crystal	system	theory	remark	initial-state Mg 2p binding-energy shift from the perfect crystal (mean over 9 atoms 3.1 Å from the defect's centre) [eV]
MgO	substitutional Zr on the Mg site, q = +2	DFT-r2SCAN	such values missed their lab check, which had only other elements; the frozen core may make Mg's shifts 10 to 20% too large	0.92